First-principles data

At the r²SCAN+rVV10 level, hexagonal ZnO(11-20) with a kesterite Cu$_{2}$ZnSnS$_{4}$(100) overlayer shows a work of separation of 0.702 J/m², a shortest distance across of 1.74 Å and an interface dipole of 0.363 eV.